Computed values

the reaction Hf(CH3O)(MeCp)2* → Hf(CH3O)(MeCp)* + (MeCp)* on Si-terminated HfSi(210) (axes b < c < a) / optB88-vdW//rev-vdW-DF2 (remark: this method puts whole depositions too far uphill) / reaction energy at infinite separation of the adsorbed species: -0.26 eV
amorphous SiO2 with 1.4 free OH per nm², ligand transfer O* + CH3COCl → O-CO(CH3)* + Cl*, which hands Cl to a top Si atom (originally bonded to 4 O), 1.45 nm² cell / transition-state theory on RPBE//r2SCAN+rVV10 (remark: not checked against measurements; a higher saddle may lie on the way; a lower path may exist; one patch of a glass that a learned potential made; the barrier may be largely the molecule's release from another site; the site is in a strained three-membered ring; the surface is metastable, as it has a lower form) / log10(rate/s⁻¹) per free site, from the gas at 1 Torr and 150 °C: -20.7 / log10(rate/s⁻¹) per free site, from the gas at 1 Torr and 250 °C: -16.7 / log10(rate/s⁻¹) per free site, from the gas at 1 Torr and 350 °C: -14.0
In-Ga-O in the amorphous phase (In:Ga at. ratio 2:1), In atom (bonded to 5 O and 1 H; to 5 O without the defect; 2.29 Å from the defect) at interstitial H (charge -1; as H on metal; nearest metals In at 1.9 Å, In at 2.3 Å, Ga at 3.0 Å, Ga at 3.1 Å and In at 3.2 Å) / LAK on r2SCAN geometries (remark: such values missed their lab check, which had only other elements; a learned potential made the glass; usually not the lowest form at this charge) / QCC C_Q for In-115: -335 MHz
MgO (space group Fm-3m), interstitial Al, charge +3 / PBEsol (partly with r2SCAN force constants) + T-matrix (remark: not checked against measurements; the defect's scattering is probably a little low; a charged defect's resonance can depend on the cell's size) / lowest phonon scattering resonance frequency (sharp or broad) from phase-shift analysis: 3.8 THz
cubic gallium(III) phosphide, gallium-on-phosphorus antisite (Ga_{P}), charge 0, spin 1, about C3v symmetry, nucleus: Ga with 4 P at 2.36 to 2.37 Å, 5.96 Å from the atom with the most spin, mean of 6 alike / HSE (remark: the ground state is unsure; the isotropic part lacks core polarization) / ⁶⁹Ga principal hyperfine coupling constant (smallest in magnitude): 14.5 MHz / ⁶⁹Ga principal hyperfine coupling constant (second largest in magnitude): 14.9 MHz / ⁶⁹Ga A-tensor eigenvalue of largest magnitude: 23.8 MHz
amorphous InGaZnO4 slab, bare before 7.7 HF per nm² were added, recoil ejection of InF from the surface, kick along the outward normal to the group InF as a whole, which has 3 In-O and 2 In-F bonds to the surface and whose In lies 1.80 Å below the highest atom, 1.16 nm² cell at 0 K, one trajectory after a recoil of 8.361 eV, the departing fragment being the kicked atoms with any ligands that hung on them, less any that have broken away / r2SCAN molecular dynamics (remark: may be off, as the trajectory didn't conserve energy well; a learned potential made the glass) / out-of-plane kinetic energy of the departing fragment at 238.3 fs: 0.55 eV / out-of-plane kinetic energy of the departing fragment at 301.3 fs: 0.29 eV / out-of-plane kinetic energy of the departing fragment at 395.8 fs: 0.42 eV
bare GaN(10-10), band of the Hf-Cl stretch of Cl bonded to Hf (one mode per cell) at the reacting site after the step HfCl4 → HfCl3* + Cl*, 1.0 nm² cell / rev-vdW-DF2 (remark: not checked against measurements; the product may have lower forms; less sure, as it couples to atoms that were held) / IR intensity per cell from the dynamic dipole normal to the surface: 19 km/mol
h-BN (space group P63/mmc), C on N's site next to Si on B's site, at the measured lattice, charge +1, spin 1/2, about Cs symmetry, nucleus: N with 2 B at 1.44 to 1.45 Å and 1 Si at 1.67 Å, 2.76 Å from the atom with the most spin, mean of 2 alike / r2SCAN on HSE06 geometries / ¹⁴N nuclear quadrupole coupling constant: -1.29 MHz / Voronoi atomic spin population ρ: 0.019 electrons
H/InN(0001), reaction AlCl3(g) + H* → AlCl2* + HCl(g) (exchange with a surface group; the molecule's Cl atom bonds to the surface group's H atom, and the rest of the molecule stays on the surface) at a surface In atom, H on three top atoms in four, 1.30 nm² cell / r2SCAN+rVV10 (remark: not checked against measurements) / adsorption energy of the reactant before it reacts (negative values mean binding): -1.69 eV / overall reaction energy, from separated reactants to separated products: -0.25 eV / energy of the adsorbed products relative to the separated reactants, before desorption: -0.47 eV / ΔE_des of the gaseous product: 0.22 eV
pristine Rh(111), band of the scissor of CH2 bonded to C and Rh (mixed with the antisymmetric deformation of CH3 bonded to C; one mode per cell) at the reacting site after the step ZnEt2 → ZnEt* + Et*, 1.0 nm² cell / rev-vdW-DF2 (remark: not checked against measurements; the product may have lower forms) / IR intensity per cell from the dynamic dipole normal to the surface: 1.8 km/mol
HF_ads → F_ads + H_ads on Ni2Al3(10-11), Al-terminated / rev-vdW-DF2 (remark: this method missed its lab check) / activation energy from the adsorbed reactant: 0.06 eV / transition-state energy relative to the gas-phase reactant: -0.32 eV
β-silicon nitride, pair made of a hafnium-on-silicon substitution and a vacancy on the nitrogen sublattice (Hf_{Si}–V_{N}), on the N site with 3 Si neighbours at a mean 1.73 Å, net spin 0 μB at charge +3 and 1 μB at charge +2, in a metastable form at charge +2 / HSE (remark: one charge is never the lowest (negative U); such values missed their lab check) / E_rel (q = +3, from the q = +2 geometry): 1.50 eV / E_rel (q = +2, from the q = +3 geometry): 1.94 eV
AlSb (space group F-43m) doped with Mg to 1.1×10²¹ cm⁻³ (6.25% substitution of Al), periodic array of neutral dopants, at the undoped r2SCAN+rVV10 lattice, no spin-orbit coupling / LAK on r2SCAN geometries (remark: not checked against measurements) / distance of the Fermi level below the top of the valence band when as many holes are added to the undoped host's rigid bands: 0.281 eV / DOS at the Fermi level in the rigid-band approximation (undoped host, same hole density): 6.1e+21 per eV per cm³
clean Si(001)-2×1, band of the Ge-H stretch of GeH bonded to three Si (one mode per cell) at the reacting site after the step NH3(g) → NH2* + H* (at neighbouring atoms of two dimers in one row (bare Ge and bare Ge)), 2.4 nm² cell / GGA-PBEsol (remark: not checked against measurements; the product may have lower forms; rough, from few k-points) / infrared band strength per cell, summed over the two in-plane axes: 8.9 km/mol
MoN (molybdenum mononitride) (space group Pnma), dissolved Au, rich limits set by the pure elements or spontaneous vacancies, ignoring other compounds / r²SCAN (remark: this method missed its lab check; the perfect host can distort, which makes this less sure; this route is in doubt) / equilibrium activation energy for diffusion by the Mo vacancy mechanism, relative to its most stable site (Mo-rich limit): 3.10 eV / equilibrium E_a for Mo-vacancy-assisted diffusion from the ground-state site, N-rich: 2.08 eV
HfO2 (hafnia) (space group Pca2_1), magnesium-on-hafnium substitution (Mg_{Hf}), net spin 1 μB at charge +1 and 0 μB at charge 0, in a metastable form at charge 0 / DD-r2SCAN (remark: the same atoms are lower as another defect) / ΔQ (+1/0): 3.17 amu^½ Å / largest shift in atomic position between the relaxed +1 and 0 charge states: 0.17 angstrom
θ-aluminum oxide (space group C2/m), diffusion of the Cl_{O}-V_{O} complex, path: the lowest for long-range travel along one line, charge +1 / r²SCAN (remark: a rival form or path lies close; a doubtful electronic state; not checked against measurements) / activation energy for migration under hydrostatic strain, volume change -1.5%: 4.436 eV / activation energy for migration under hydrostatic strain, volume change +1.5%: 4.361 eV / diffusion barrier at -2% equibiaxial strain in the (001) plane: 4.424 eV / diffusion barrier at +2% equibiaxial strain in the (001) plane: 4.393 eV / E_m under [100] uniaxial stress at -1% strain: 4.276 eV / E_m under [100] uniaxial stress at +1% strain: 4.534 eV
bare C54-TiSi2(001), surface Ti atom (bonded to 8 Si, and to N of the adsorbate; 0.1 Å above the adsorbate-free surface's top heavy atom; one of 2 alike) beside intact adsorbed Ti(NMe2)4, coverage 0.64 per nm² / RPBE ΔSCF on r2SCAN+rVV10 geometries (remark: its lab check passed, but had no case like this; the thin slab distorts; the surface is metastable, as it has a lower form; partly dissociated, with a bond stretched by over 18%; its calibration, in a metal, may not carry over) / Ti 2p3/2 BE (vs. E_F, one-point calibration to experiment): 454.15 eV
wurtzite Al0.86Sc0.14N(0001) film sandwiched between two Al(111) electrodes under short-circuit boundary conditions, 8 cation planes thick, ordered alloy with zigzag chains of the rarer cation, fcc Al strained to fit the film, abrupt single-domain model, planes counted from the interface that the polarization points away from / r2SCAN+rVV10 (remark: not checked against measurements; an electrode reconstructed) / polar cation–anion offset (out of plane, cation plane no. 7): 0.56 angstrom / polar cation–anion offset (out of plane, cation plane no. 8): 0.60 angstrom
MgZnSe2 (space group P-4m2), Pd on Zn's site, an ordered alloy / DD-RSH-CAM / highest thermodynamically stable charge state: 1 e
CuAu-type InGaAs2, rhenium-on-gallium substitution (Re_{Ga}), an ordered alloy, in its lowest form at each charge / DD-r2SCAN (remark: not checked against measurements) / relaxation volume for q = +1, E_F at the VBM: 0.8 Å^3 / relaxation volume in charge state +1 with the Fermi level at the conduction band minimum: 16.8 Å^3 / dΔE_f/dε for (001) in-plane biaxial strain (positive in tension), q = +1, ε_F = 0 at the VBM: -34 meV/% / change in formation energy per unit tensile strain under uniaxial stress along [100] of the tetragonal cell, charge state +1, Fermi level at the valence band maximum: -17 meV/%
GaAs (space group F-43m), ordered alloy with Te on 1 of 8 As sites, neutral Ga8As7Te cell of symmetry F-43m / r²SCAN (remark: good to about 1 Å³) / (V_alloy − V_host) per Te atom: 19.7 Å^3
Ga-Zn-O in the amorphous phase (Ga:Zn at. ratio 1:5), Zn atom (bonded to 4 O; to 5 O without the defect; 2.77 Å from the defect) at interstitial H (charge -1; as H on metal; nearest metals Zn at 1.6 Å, Zn at 1.6 Å, Zn at 2.8 Å, Zn at 2.9 Å and Zn at 3.2 Å) / HSE06 on r2SCAN geometries (remark: such values missed their lab check; a learned potential made the glass; usually not the lowest form at this charge; includes a lasting rearrangement of the glass; the sign means little, as η is near 1) / nuclear quadrupole coupling constant C_Q of ⁶⁷Zn: -27.7 MHz
Al3 In1 P4 (space group P-43m), strontium-on-indium substitution (Sr_{In}), an ordered alloy, in the growth that favours it most, with chemical potentials relative to the elements of -2.39 eV for Sr and -0.52 eV for In / r2SCAN with HSE06 band edges (remark: not checked against measurements) / ΔE_f(q = +3) with the Fermi energy at the VBM: 2.82 eV / ΔE_f(q = +2) with the Fermi energy at the VBM: 2.69 eV / ΔE_f(q = +1) with the Fermi energy at the VBM: 2.96 eV / ΔE_f(q = -1) with the Fermi energy at the VBM: 4.00 eV / midgap formation energy: 2.80 eV